{"formula": "In₃AlO₄", "sg": "Amm2, No. 38", "xc": "PBEsol", "modulus of rigidity (Hill average) [GPa]": 25.46, "VRH Young's modulus [GPa]": 70.16, "highest Γ-point phonon frequency of the simulation cell [cm⁻¹]": 634.1, "ΔE_mix vs. I4/mmm InO and I4/mmm AlO [meV per atom]": -19.45, "Poisson's ratio (Voigt–Reuss–Hill average)": 0.378, "isotropic aggregate V_P [km/s]": 4.900}
{"formula": "Zr2SeS", "sg": "Pc", "xc": "SevenNet-0+D3(BJ) (machine-learned potential)", "modulus of rigidity (Hill average) [GPa]": 48.88, "VRH Young's modulus [GPa]": 131.6, "highest Γ-point phonon frequency of the simulation cell [cm⁻¹]": 299.1, "ΔE_mix vs. I41md ZrS and I41md ZrSe [meV per atom]": 11.96, "Poisson's ratio (Voigt–Reuss–Hill average)": 0.346, "isotropic aggregate V_P [km/s]": 5.632}
{"formula": "Ag₃Au₈", "sg": "C2/m, No. 12", "xc": "EAM (force field)", "modulus of rigidity (Hill average) [GPa]": 31.96, "VRH Young's modulus [GPa]": 89.70, "Poisson's ratio (Voigt–Reuss–Hill average)": 0.403, "isotropic aggregate V_P [km/s]": 3.397, "aggregate shear-wave velocity V_S [km/s]": 1.368, "Θ_D (elastic) [K]": 180.2}
{"formula": "PdSeO₃", "sg": "C2/m, No. 12", "xc": "rVV10", "modulus of rigidity (Hill average) [GPa]": 15.23, "VRH Young's modulus [GPa]": 40.36, "Poisson's ratio (Voigt–Reuss–Hill average)": 0.325}
{"formula": "Ni3AgCu4", "sg": "Pmm2", "xc": "EAM (force field)", "modulus of rigidity (Hill average) [GPa]": 37.34, "VRH Young's modulus [GPa]": 101.3, "Poisson's ratio (Voigt–Reuss–Hill average)": 0.356, "isotropic aggregate V_P [km/s]": 4.297, "aggregate shear-wave velocity V_S [km/s]": 2.033, "Θ_D (elastic) [K]": 294.5}
{"formula": "PbGe₃STe₂Se", "sg": "Cm, No. 8", "xc": "PET-OMat-S (machine-learned potential)", "modulus of rigidity (Hill average) [GPa]": 14.15, "VRH Young's modulus [GPa]": 36.69, "highest Γ-point phonon frequency of the simulation cell [cm⁻¹]": 212.9, "Poisson's ratio (Voigt–Reuss–Hill average)": 0.297, "isotropic aggregate V_P [km/s]": 2.859, "aggregate shear-wave velocity V_S [km/s]": 1.537}
{"formula": "PdCo₆Fe", "sg": "P3m1, No. 156", "xc": "PET-OMat-S (machine-learned potential)", "modulus of rigidity (Hill average) [GPa]": 63.26, "VRH Young's modulus [GPa]": 167.4, "second-order elastic constant C11 [GPa]": 268.2, "second-order elastic constant C12 [GPa]": 136.9, "second-order elastic constant C13 [GPa]": 81.62, "second-order elastic constant C33 [GPa]": 286.8}
{"formula": "InBPSb", "sg": "P3m1, No. 156", "xc": "r2SCAN", "modulus of rigidity (Hill average) [GPa]": 50.13, "VRH Young's modulus [GPa]": 123.6, "second-order elastic constant C11 [GPa]": 148.2, "second-order elastic constant C12 [GPa]": 40.84, "second-order elastic constant C13 [GPa]": 27.39, "second-order elastic constant C33 [GPa]": 210.9}
{"formula": "GaInNAs", "sg": "P3m1, No. 156", "xc": "SevenNet-0 (machine-learned potential)", "modulus of rigidity (Hill average) [GPa]": 23.48, "VRH Young's modulus [GPa]": 62.89, "second-order elastic constant C11 [GPa]": 100.8, "second-order elastic constant C12 [GPa]": 52.29, "second-order elastic constant C13 [GPa]": 44.34, "second-order elastic constant C33 [GPa]": 102.3}
{"formula": "RbBrF", "sg": "I4/mmm, No. 139", "xc": "HSE06", "modulus of rigidity (Hill average) [GPa]": 7.16, "VRH Young's modulus [GPa]": 19.09, "second-order elastic constant C11 [GPa]": 30.19, "second-order elastic constant C12 [GPa]": 10.54, "second-order elastic constant C13 [GPa]": 10.68, "second-order elastic constant C33 [GPa]": 52.32}
{"formula": "InAlGaN3", "sg": "Pmn21", "xc": "PET-MAD-S 1.6+D3(BJ) (machine-learned potential)", "modulus of rigidity (Hill average) [GPa]": 94.00, "VRH Young's modulus [GPa]": 240.1, "highest Γ-point phonon frequency of the simulation cell [cm⁻¹]": 765.9, "ΔE_mix vs. Pmn21 InGa₂N₃ and Pmn21 InAl₂N₃ [meV per atom]": -6.776, "Poisson's ratio (Voigt–Reuss–Hill average)": 0.277, "hardness (Vickers, empirical estimate) [GPa]": 14.19}
{"formula": "Cd3ZnSSe3", "sg": "Amm2", "xc": "PET-OMat-S+D3(BJ) (machine-learned potential)", "modulus of rigidity (Hill average) [GPa]": 17.01, "VRH Young's modulus [GPa]": 46.14, "Poisson's ratio (Voigt–Reuss–Hill average)": 0.356, "isotropic aggregate V_P [km/s]": 3.782, "aggregate shear-wave velocity V_S [km/s]": 1.788, "Θ_D (elastic) [K]": 201.7}
{"formula": "CoRh₂Se₆", "sg": "C2/m, No. 12", "xc": "MACE-MPA-0 (machine-learned potential)", "modulus of rigidity (Hill average) [GPa]": 40.33, "VRH Young's modulus [GPa]": 106.4, "Poisson's ratio (Voigt–Reuss–Hill average)": 0.319, "isotropic aggregate V_P [km/s]": 4.604, "aggregate shear-wave velocity V_S [km/s]": 2.374, "Θ_D (elastic) [K]": 296.3}
{"formula": "Ag₃CuNi₄Co₄Al₄", "sg": "Immm, No. 71", "xc": "MACE-MPA-0 (machine-learned potential)", "modulus of rigidity (Hill average) [GPa]": 60.32, "VRH Young's modulus [GPa]": 160.1, "highest Γ-point phonon frequency of the simulation cell [cm⁻¹]": 284.6, "ΔE_mix vs. Pmmm AlCoNiCu and Pmmm AlCoNiAg [meV per atom]": 3.304, "Poisson's ratio (Voigt–Reuss–Hill average)": 0.327, "isotropic aggregate V_P [km/s]": 5.469}
{"formula": "In₂Cu₂Te₃S", "sg": "C2, No. 5", "xc": "PET-OMat-S (machine-learned potential)", "modulus of rigidity (Hill average) [GPa]": 19.53, "VRH Young's modulus [GPa]": 51.46, "highest Γ-point phonon frequency of the simulation cell [cm⁻¹]": 264.8, "ΔE_mix vs. I4̄2d CuInS₂ and I4̄2d CuInTe₂ [meV per atom]": 17.46, "Poisson's ratio (Voigt–Reuss–Hill average)": 0.317, "isotropic aggregate V_P [km/s]": 3.607}
{"formula": "Ni₃Mo", "sg": "P6₃/mmc, No. 194", "xc": "SevenNet-l3i5 (machine-learned potential)", "modulus of rigidity (Hill average) [GPa]": 39.81, "VRH Young's modulus [GPa]": 112.8, "second-order elastic constant C11 [GPa]": 272.7, "second-order elastic constant C12 [GPa]": 227.1, "second-order elastic constant C13 [GPa]": 169.3, "second-order elastic constant C33 [GPa]": 371.8}
{"formula": "Ni₂Pd₃Fe₃Mn₂", "sg": "P4mm, No. 99", "xc": "SevenNet-0 (machine-learned potential)", "remark": "not the ground state; doubtful: it relaxed to a cell whose proportions differ from the given one's by over 8%", "modulus of rigidity (Hill average) [GPa]": 55.25, "VRH Young's modulus [GPa]": 145.8, "second-order elastic constant C11 [GPa]": 281.3, "second-order elastic constant C12 [GPa]": 63.25, "second-order elastic constant C13 [GPa]": 81.82, "second-order elastic constant C33 [GPa]": 203.0}
{"formula": "In₄CuAu", "sg": "P4/mmm, No. 123", "xc": "MACE-MPA-0 (machine-learned potential)", "modulus of rigidity (Hill average) [GPa]": 18.46, "VRH Young's modulus [GPa]": 49.83, "second-order elastic constant C11 [GPa]": 79.41, "second-order elastic constant C12 [GPa]": 41.54, "second-order elastic constant C13 [GPa]": 43.86, "second-order elastic constant C33 [GPa]": 79.94}
{"formula": "CrPd5Ru3", "sg": "Imm2", "xc": "MACE-MPA-0 (machine-learned potential)", "modulus of rigidity (Hill average) [GPa]": 81.33, "VRH Young's modulus [GPa]": 211.9, "highest Γ-point phonon frequency of the simulation cell [cm⁻¹]": 169.4, "ΔE_mix vs. I4/mmm CrRu₈ and I4/mmm CrPd₈ [meV per atom]": 136.3, "Poisson's ratio (Voigt–Reuss–Hill average)": 0.302, "isotropic aggregate V_P [km/s]": 5.046}
{"formula": "InZnCa", "sg": "P6̄2m, No. 189", "xc": "MACE-MPA-0 (machine-learned potential)", "modulus of rigidity (Hill average) [GPa]": 20.12, "VRH Young's modulus [GPa]": 50.86, "second-order elastic constant C11 [GPa]": 58.21, "second-order elastic constant C12 [GPa]": 23.71, "second-order elastic constant C13 [GPa]": 26.50, "second-order elastic constant C33 [GPa]": 53.41}
{"formula": "Cs₄STe", "sg": "R3̄m, No. 166", "xc": "PBEsol", "remark": "doubtful: it relaxed to a cell whose proportions differ from the given one's by over 8%", "modulus of rigidity (Hill average) [GPa]": 4.52, "VRH Young's modulus [GPa]": 12.16, "Poisson's ratio (Voigt–Reuss–Hill average)": 0.346, "isotropic aggregate V_P [km/s]": 2.233, "aggregate shear-wave velocity V_S [km/s]": 1.083, "Θ_D (elastic) [K]": 98.54}
{"formula": "KCs₄H₅", "sg": "R3̄m, No. 166", "xc": "PET-OMat-S (machine-learned potential)", "modulus of rigidity (Hill average) [GPa]": 7.08, "VRH Young's modulus [GPa]": 17.14, "second-order elastic constant C11 [GPa]": 18.93, "second-order elastic constant C12 [GPa]": 5.49, "second-order elastic constant C13 [GPa]": 5.46, "second-order elastic constant C33 [GPa]": 17.96}
{"formula": "ScSrSb", "sg": "P4/nmm, No. 129", "xc": "PET-OMat-S (machine-learned potential)", "modulus of rigidity (Hill average) [GPa]": 22.35, "VRH Young's modulus [GPa]": 55.95, "second-order elastic constant C11 [GPa]": 66.02, "second-order elastic constant C12 [GPa]": 29.39, "second-order elastic constant C13 [GPa]": 23.25, "second-order elastic constant C33 [GPa]": 56.19}
{"formula": "IrRb₂O₂F₄", "sg": "C2/m, No. 12", "xc": "SevenNet-0 (machine-learned potential)", "modulus of rigidity (Hill average) [GPa]": 9.11, "VRH Young's modulus [GPa]": 24.21, "Poisson's ratio (Voigt–Reuss–Hill average)": 0.328, "isotropic aggregate V_P [km/s]": 2.671, "aggregate shear-wave velocity V_S [km/s]": 1.350, "Θ_D (elastic) [K]": 173.9}